H7 Hf2 O1 Zr2 in Cmm2, superlattice with 1/1 periodicity
functional: SCAN
theoretical band gap: 0.00 eV

Ni2InSb in Pmn21
functional: LDA
remark: doubtful: it relaxed to a cell whose proportions differ from the given one's by over 8%
theoretical band gap: 0.00 eV

ordered Zn$_{0.25}$Cd$_{0.25}$Hg$_{0.5}$S in Pm, superlattice with 3/3 periodicity
functional: PW91
hole mass (harmonic mean over directions): 0.183 m_e

ordered Mo$_{0.5}$W$_{0.5}$SiC$_{2}$ in P3m1, superlattice with 1/1 periodicity
functional: WC
density of states within about 0.4 eV of the Fermi level: 0.404 states/eV per atom

NbS2, sheet, two layers, turned 180°, S over a hollow
functional: rev-vdW-DF2
density of states within about 0.2 eV of the Fermi level: 0.884 states/eV per atom
binding energy of the two layers: 0.432 J/m²

Sc2 Se1 Te2, freestanding sheet, bilayer, parallel stacking, Te over Sc
functional: LDA
remark: doubtful
electron affinity: 5.20 eV

WSe$_{2}$ (tungsten diselenide), freestanding sheet, bilayer, parallel stacking, Se over Se
functional: PBE+D3(BJ)
electron affinity: 3.60 eV

ZrHfCN in P4/mmm
functional: MACE-MPA-0 (machine-learned potential)
elastic constant C44: 165.4 GPa
highest zone-centre vibration of the computed cell: 467.6 cm⁻¹
Poisson's ratio (Hill average): 0.227
longitudinal speed of sound in a polycrystal: 7.276 km/s
transverse speed of sound in a polycrystal: 4.323 km/s
elastic Debye temperature: 618.4 K

H3 In1 Mg1 in Pm$\bar{3}$m
functional: PBE
density: 3.733 g/cm³
mean distance to the nearest neighbour: 2.157 Å
lattice constant a: 3.984 Å
mean distance from In to its 12 nearest neighbours: 2.817 Å

Al4 Cu1 Ni1 Rh1 Ru1 in Pmm2, superlattice with 1/1 periodicity
functional: SCAN
density of states within about 0.4 eV of the Fermi level: 0.407 states/eV per atom

S1 Se1 Sn1, freestanding sheet, bilayer, 180° twist, S on top of S
functional: optB86b-vdW
remark: doubtful
electron affinity: 5.30 eV

C1 Mo1 Ti1 in P3m1
functional: r2SCAN
remark: doubtful: it includes the strain energy of another functional's geometry
formation energy: -0.55 eV per atom

ordered CdS$_{0.25}$Se$_{0.5}$Te$_{0.25}$ in Pmmm
functional: r2SCAN
density of states within about 0.4 eV of the Fermi level: 0.158 states/eV per atom

Eu4SeSTe2 in P4/mmm, 1 + 1 superlattice
functional: LDA (VWN)
magnetic moment: 3.48 μB per atom

Bi2Se3, sheet, two layers, parallel, Se over Se
functional: PBE+D3(BJ)
binding energy of the two layers: 0.222 J/m²

ordered In$_{0.5}$Ga$_{0.5}$S, freestanding sheet, bilayer, 180° twist, S on top of S
functional: PET-OMat-S+D3(BJ) (machine-learned potential)
binding energy of the two layers: 0.186 J/m²